DFT-r2SCAN predicts that interstitial Co in Al2GeO5 [Pnnm] has a change of the cell's net moment with one Co atom added of 3 μB.

DFT-r2SCAN gives interstitial Co in Fe7Ni3 [C2/m] a change of the cell's net moment with one Co atom added of 1.84 μB.

DFT-r2SCAN gives interstitial Co in Ca2GdO3 [P-3m1] a change of the cell's net moment with one Co atom added of 1.66 μB.